Simulation summary

- stannite Cu2CdSiTe4 in I-42m: r2SCAN+rVV10 average linear TEC at T = 200 K 7.9 ×10⁻⁶ K⁻¹, average linear TEC at T = 300 K 8.6 ×10⁻⁶ K⁻¹, average linear TEC at T = 400 K 8.9 ×10⁻⁶ K⁻¹, average linear TEC at T = 500 K 9.1 ×10⁻⁶ K⁻¹, average linear TEC at T = 700 K 9.2 ×10⁻⁶ K⁻¹, average linear TEC at T = 1000 K 9.2 ×10⁻⁶ K⁻¹
- BaLu2O4 in No. 62: r2SCAN strongest IR peak position 253 1/cm, highest infrared intensity among the vibrational modes 1899 km/mol, total infrared absorption intensity 5412 km/mol, highest infrared-active longitudinal optical mode frequency 578 1/cm